[DFT (PBEsol)] Mg4NiO5 [C2/m], (100) surface, 4.3 Å film (remark: doubtful): net magnetization = 0.10 μB per atom
[DFT (LDA)] rutile VO2(100) surface [P42/mnm, #136], 9.1 Å thick: net magnetization = 0.33 μB per atom
[DFT (PBEsol)] PrFeSi [P4/nmm], (100) surface, 4.0 Å film (remark: doubtful): net magnetization = 0.35 μB per atom
[DFT (r2SCAN)] KGdS2 [R-3m, #166]: net magnetization = 1.75 μB per atom
[hybrid DFT (HSE06)] EuIr2Si2(100) surface [I4/mmm, #139], 4.1 Å thick: net magnetization = 1.39 μB per atom
[hybrid DFT (HSE06)] Sc4FeRh3 [I4/mmm], (100) surface, 4.5 Å film: net magnetization = 0.32 μB per atom
[rev-vdW-DF2] Rb2NaMnH6 [P-3m1, #164]: net magnetization = 0.20 μB per atom
[DFT (r2SCAN)] Co3In2O8 [C2/m, #12]: net magnetization = 0.08 μB per atom
[r2SCAN-L] Ag4Cu2Ni3 [Cm]: net magnetization = 0.07 μB per atom
[DFT (PBEsol)] PuOF(100) surface [P4/nmm, #129], 7.8 Å thick: net magnetization = 1.67 μB per atom
[DFT (PBEsol)] Heusler FeCo2Ga(110) surface, 4.0 Å thick: net magnetization = 1.26 μB per atom
[r2SCAN-L] Ca6AlFeO2 [Fm-3m, #225] (remark: doubtful): net magnetization = 0.10 μB per atom
[HLE16] beta-Co2As2O7(110) surface [C2/m, #12], 14.9 Å thick: net magnetization = 0.55 μB per atom
[optPBE-vdW] RbNiBr3(10-10) surface [P63/mmc, #194], 6.3 Å thick (remark: not the ground state): net magnetization = 0.40 μB per atom
[hybrid DFT (HSE06)] Mn4FePtNi4(110) surface [P4/m, #83], 9.4 Å thick: net magnetization = 2.39 μB per atom
[vdW-DF-cx] MnFeGe(100) surface [Pnma, #62], 12.8 Å thick: net magnetization = 1.67 μB per atom